DFT results

HSE gives P20S3 [Pc] a theoretical least direct gap of 1.27 eV.

HSE predicts that triclinic Lu3GeV7WO24 [P1] has a theoretical band gap of 2.56 eV.

r²SCAN gives interstitial helium (He_i) in monoclinic Ti2Sc2O7 [C2/m] a binding energy of one added He atom of -0.61 eV, a volume that one added He atom takes up of 2.4 Å³ and a change of the cell's net moment with one He atom added of 0.00 μB.

HSE predicts that orthorhombic Al4ZnAs2Se4 [C222] has a theoretical least direct gap of 2.62 eV.

r²SCAN gives RhF3 [R-3c] a density of 5.67 g/cm³ and a cohesive energy of 3.83 eV/atom.

r2SCAN+rVV10 gives monoclinic Ba6GeO2 [C2/m] a surface energy of the lowest termination of the easiest face of 0.28 J/m² and a work function of the lowest termination of the easiest face of 2.75 eV.

HSE predicts that orthorhombic K2S3O6 [Pnma] has a theoretical least direct gap of 5.07 eV.

r2SCAN+U gives tetragonal MoMg2O4 [P4122] a theoretical band gap of 1.75 eV.

r²SCAN gives the (11-3) face of monoclinic VNb11B23H [Cm] a surface energy of 2.20 J/m².

a search for hops corrected in HSE06 (with a learned potential, which alone relaxed some or all structures) predicts that orthorhombic Sr2Si5N8 [Pmn21] (ion: Cu, by: interstitial, directions: 1) (remark: here with no correction for the supercell's size) has a migration barrier for interstitial Cu along the easiest path, by HSE06 of 0.98 eV.

HSE predicts that double perovskite PtMgLa2O6 has a theoretical least direct gap of 3.95 eV and a theoretical band gap with spin-orbit coupling of 3.87 eV.

r²SCAN predicts that tetragonal Pb2Os2Hf3 [I4/mmm] has a formation energy of -0.38 eV per atom.

r2SCAN+U predicts that Lu2Ni2O7 [C2/m] has a formation energy of -1.92 eV per atom.

r2SCAN+rVV10 gives La3NTe [Pnma] (remark: the magnetic order is undecided) a largest atomic moment of 0.09 μB, a magnetisation of 0.06 T and a size of the spin polarisation at Fermi level of 1 %.

r²SCAN gives monoclinic Nb2Na2Si3O12 [C2/c] a volume of 13.3 Å³ per atom.

r2SCAN+rVV10 predicts that monoclinic W3SbSe5 [Cm] has a volume of 20.9 Å³ per atom.

r²SCAN predicts that trigonal SnLa2O [P3121] has a volume of 30.2 Å³ per atom.

r2SCANh gives triclinic Sr4Ag6HgCdAs6O24 [P-1] a volume of 14.6 Å³ per atom.

r²SCAN gives hexagonal WTa2C3 [P63mc] a shear modulus of 242 GPa and a Young's modulus of 590 GPa.

HSE gives ThP2S6 [P42/m] a magnetic moment of 0.00 μB per atom.

r²SCAN gives monoclinic Ag2PO3F [C2/c] a formation energy of -1.59 eV per atom.

r2SCAN+U+rVV10 gives the (012) face of triclinic Al2Cu7O10 [P-1] (remark: may be polar) a surface energy of 1.39 J/m².

r²SCAN predicts that the (112) surface of Na2O2 [I41/acd] has a surface energy of 0.44 J/m².

r2SCAN+rVV10 gives RbMgSiTe3 [C2/m] a magnetic moment of 0.00 μB per atom.

r²SCAN gives rhombohedral MoAlZnO4 [R3m] a volume of 10.2 Å³ per atom.

r2SCAN+rVV10 predicts that hexagonal InTlSe2 [P63/mmc] has a density of 7.44 g/cm³, an energy above competing phases of 17 meV/atom and a cohesive energy of 3.25 eV/atom. When InTlSe2 (tetragonal, I4/mcm) is measured, the density is 7.18 g/cm³ (single crystal, 293 K).

LDA gives tetragonal PtSr4BO3N [P4/nmm] a magnetic moment of 0.00 μB per atom.

r2SCAN+rVV10 gives orthorhombic AlZn4LiSi6S6 [Cmc21] a density of 3.07 g/cm³, an energy above competing phases of 51 meV/atom and a cohesive energy of 4.01 eV/atom.

r2SCAN+rVV10 predicts that Si5Se [Cmcm] has a magnetic moment of 0.00 μB per atom.

r²SCAN predicts that the (031) face of orthorhombic Ta6Bi6SrBa2O27 [Immm] has a surface energy of 1.05 J/m².

HSE06, as a correction to r2SCAN+rVV10 predicts that the (010) surface of Cs2Mg2AlSbTe3 [Cm] has an ionisation energy by HSE06 of 2.53 eV and an electron affinity by HSE06 at the most stable face of 0.21 eV.

r²SCAN predicts that the (211) face of cubic Pd12Ti [Im-3] has a work function of 4.73 eV.